First-principles data

According to HSE06+D3(BJ), HfTe₁₈Ti₅ (P1, no. 1) (remark: doubtful: it includes the strain energy of another functional's geometry) has a ΔH_mix relative to HfTe₃ (P21/m) and TiTe₃ (P21/m) of 3.658 meV/atom.